{"compound": "ordered NbWS2.5Te0.5Se", "space_group": "No. 6", "method": "PBE", "remark": "doubtful: it includes the strain energy of another functional's geometry", "energy relative to the composition-weighted average of Nb2W2S5Se3 and Nb2W2S5Te3 in their Pm forms [meV per atom]": -5.310}